First-principles data

- a-SiOₓ (x = 1.75, Si₄₀O₇₀ model), one N2 molecule, at one cell's bottleneck, in a ring of 7 Si and 7 O atoms, centred 1.9 Å from the nearest atom of the undisturbed glass, closest contact N to O 2.51 Å: r2SCAN+rVV10 (remark: the glass is a bond-switching model) length of the hop over the barrier 7.3 Å, largest net move of an atom of the glass in the hop over the barrier 0.1 Å, barrier of that single hop from its shallower side (at coarser settings) 1.42 eV, barrier of that single hop from its deeper side (at coarser settings) 1.48 eV
- hydrogenated amorphous silicon-carbon alloy (a-SiC:H) with 42 at.% H (model composition Si₄₀C₄₄H₆₀), one CO molecule, at one cell's bottleneck, in a ring of 9 Si and 9 C atoms, centred 1.61 Å from the nearest atom of the undisturbed glass, closest contact C to H 1.85 Å: r2SCAN+rVV10 (remark: the glass is a bond-switching model; for the intact gas, which may also react with the glass) length of the hop over the barrier 5.6 Å, largest net move of an atom of the glass in the hop over the barrier 2.4 Å, barrier of that single hop from its shallower side (at coarser settings) 1.15 eV, barrier of that single hop from its deeper side (at coarser settings) 2.09 eV
- Si-rich a-SiN:H with 13 at.% H (Si₅₂N₅₆H₁₆ model), one H2 molecule, at one cell's bottleneck, in a ring of 7 Si and 6 N atoms, centred 1.87 Å from the nearest atom of the undisturbed glass, closest contact H to Si 1.97 Å: r2SCAN+rVV10 (remark: the glass is a bond-switching model) length of the hop over the barrier 6.1 Å, largest net move of an atom of the glass in the hop over the barrier 0.2 Å, barrier of that single hop from its shallower side (at coarser settings) 1.23 eV, barrier of that single hop from its deeper side (at coarser settings) 1.55 eV